Calculated properties

Crystal & Space group & System & Functional & Remark & Average DOS within approximately ±0.2 eV of the Fermi level [states/eV per atom] \\
\hline
YTe & P63/mmc & on the lattice of ScTe & SCAN & doubtful & 0.359 \\